RPBE on r²SCAN+rVV10 geometries predicts that one Ta atom on suspended single-layer 1H-WS₂ with a vacancy cluster of one W plus three nearest-neighbour S atoms, cut from the top face (remark: the same calculation in r2SCAN+rVV10 missed its lab check) has a binding energy at the most stable site, relative to the free atom (positive = bound) of 9.27 eV, an energy at the top of the pass-through barrier, relative to the atom far from the sheet of -8.24 eV, a lowest-energy-site energy with respect to an adatom on the pristine monolayer of -7.72 eV and an energy of the penetration transition state referenced to the adatom on the pristine sheet of -6.69 eV. rev-vdW-DF2 on r²SCAN+rVV10 geometries gives single zinc atom on free-standing graphene with a four-atom vacancy centred on one C with its three neighbours, its 6 edge atoms each bonded to one H (remark: the same calculation in r2SCAN+rVV10 missed its lab check) a binding energy at the most stable site, relative to the free atom (positive = bound) of 0.16 eV, an energy at the top of the pass-through barrier, relative to the atom far from the sheet of 1.40 eV, a lowest-energy-site energy with respect to an adatom on the pristine monolayer of -0.03 eV and an energy of the penetration transition state referenced to the adatom on the pristine sheet of 1.53 eV. r²SCAN+rVV10 on rev-vdW-DF2 geometries predicts that Zn adatom on free-standing 1H-TaS₂ monolayer with a Ta monovacancy (remark: this method missed its lab check; noisy, as this method makes the sheet falsely magnetic) has a binding energy at the most stable site, relative to the free atom (positive = bound) of 3.92 eV, an energy at the top of the pass-through barrier, relative to the atom far from the sheet of -3.03 eV, a lowest-energy-site energy with respect to an adatom on the pristine monolayer of -3.00 eV and an energy of the penetration transition state referenced to the adatom on the pristine sheet of -2.11 eV. PBEsol on rescaled r²SCAN geometries predicts that the H_i-O_i defect pair in cubic copper (space group No. 225) (supercell of 108 sites, d(H–O) = 5.08 Å, no host neighbors in common, CN(H–Cu) = 6, CN(O–Cu) = 6) (remark: not checked against measurements) has a binding energy Eb (positive values indicate an attractive interaction) of -0.005 eV. RPBE on r²SCAN+rVV10 geometries predicts that one Cu atom on suspended single-layer 1H-WS₂ with two adjacent S2 double vacancies, each an empty column (remark: the same calculation in r2SCAN+rVV10 missed its lab check; a lower state that displaces an atom of the sheet isn't counted) has a binding energy at the most stable site, relative to the free atom (positive = bound) of 2.34 eV and a lowest-energy-site energy with respect to an adatom on the pristine monolayer of -1.80 eV. rev-vdW-DF2 on r²SCAN+rVV10 geometries predicts that one Au atom on free-standing pristine monolayer 1T-TiS2 (remark: the same calculation in r2SCAN+rVV10 missed its lab check) has a binding energy at the most stable site, relative to the free atom (positive = bound) of 1.68 eV and an energy at the top of the pass-through barrier, relative to the atom far from the sheet of 0.31 eV. r²SCAN+rVV10 predicts that one scandium atom on free-standing graphene with a six-atom hole (one ring) whose 6 rim atoms are replaced by nitrogen (remark: this method missed its lab check) has a binding energy at the most stable site, relative to the free atom (positive = bound) of 7.46 eV, a most favourable site energy per Sc atom relative to bulk Sc of -3.26 eV and a lowest-energy-site energy with respect to an adatom on the pristine monolayer of -5.90 eV. HSE06+rVV10 on r²SCAN+rVV10 geometries gives a single Li adatom on free-standing monolayer h-BN containing a B monovacancy with its 3 edge atoms substituted by O (remark: the same calculation in r2SCAN+rVV10 missed its lab check) a binding energy at the most stable site, relative to the free atom (positive = bound) of 1.07 eV, an energy at the top of the pass-through barrier, relative to the atom far from the sheet of -0.25 eV, a lowest-energy-site energy with respect to an adatom on the pristine monolayer of -0.94 eV and an energy of the penetration transition state referenced to the adatom on the pristine sheet of -0.11 eV. HSE06+rVV10 on r²SCAN+rVV10 geometries predicts that one nickel atom on an unsupported 1H-MoTe₂ monolayer with a pair of tellurium vacancies stacked directly above one another in the two faces (remark: the same calculation in r2SCAN+rVV10 missed its lab check) has a binding energy at the most stable site, relative to the free atom (positive = bound) of 3.08 eV and an energy at the top of the pass-through barrier, relative to the atom far from the sheet of -2.60 eV. rev-vdW-DF2 on r²SCAN+rVV10 geometries predicts that one Nb atom on substrate-free graphene with a V6 hole (one C6 ring removed) and one H attached to each of its 6 rim atoms (remark: the same calculation in r2SCAN+rVV10 missed its lab check; a lower state that displaces an atom of the sheet isn't counted) has a binding energy at the most stable site, relative to the free atom (positive = bound) of 2.32 eV and a lowest-energy-site energy with respect to an adatom on the pristine monolayer of -0.85 eV. r²SCAN+rVV10 on rev-vdW-DF2 geometries predicts that one aluminum atom on an unsupported 1H-NbS₂ monolayer with a pair of sulfur vacancies stacked directly above one another in the two faces (remark: this method missed its lab check; noisy, as this method makes the sheet falsely magnetic) has a binding energy at the most stable site, relative to the free atom (positive = bound) of 4.18 eV, an energy at the top of the pass-through barrier, relative to the atom far from the sheet of -2.24 eV, a lowest-energy-site energy with respect to an adatom on the pristine monolayer of -0.42 eV and an energy of the penetration transition state referenced to the adatom on the pristine sheet of 1.52 eV. rev-vdW-DF2 on r²SCAN+rVV10 geometries predicts that 1T-TiS₂ monolayer, free-standing, with one top-side S point vacancy and one Mg atom (remark: the same calculation in r2SCAN+rVV10 missed its lab check; a site away from the opening is lower) has a binding energy at the most stable site, relative to the free atom (positive = bound) of 2.16 eV and a lowest-energy-site energy with respect to an adatom on the pristine monolayer of 0.27 eV.